DFT results

Ta2Zn3Al3 [Pmmm], neutral Zn vacancy (next to 4 Al, 4 Ta and 4 Zn), 32-atom cell, from the pure elements; r2SCAN; defect formation energy 1.3 eV
trigonal Mg₂K₂Si₂O₇ [P-31m, #162], neutral Si-site vacancy, 39-atom supercell, elemental reference states; PBEsol+D3(BJ) (remark: doubtful: it includes the strain energy of another functional's geometry); defect formation energy 15.0 eV
HfTi2SnS8 [P2/m], neutral O interstitial, 24-atom cell, from the pure elements; r2SCAN+D3(BJ); defect formation energy -1.0 eV
trigonal Zn₇MgS₇Se [P3m1, #156], neutral Zn-site vacancy (site 2 of 7), 48-atom supercell, elemental reference states; MACE-MPA-0 (machine-learned potential); defect formation energy 3.7 eV
tetragonal Cu₄Sr₂GeP₃ [P-4m2, #115], neutral Cu-site vacancy (site 2 of 3), 40-atom supercell, elemental reference states; HSE06 (remark: doubtful: it includes the strain energy of another functional's geometry); defect formation energy 1.2 eV
triclinic CaNa₂P₂O₇ [P-1, #2], neutral Na-site vacancy (6-fold site), 48-atom supercell, elemental reference states; HSE06 (remark: doubtful: it includes the strain energy of another functional's geometry); defect formation energy 5.9 eV
Zr4GaGeC2 [P-6m2], neutral Ge vacancy, 32-atom cell, from the pure elements; MACE-MPA-0 (machine-learned potential); defect formation energy 1.9 eV
orthorhombic Ga₂AuPdSr [Cmme, #67], neutral Pd-site vacancy, 30-atom supercell, elemental reference states; r2SCAN+D3(BJ)+SOC; defect formation energy 1.5 eV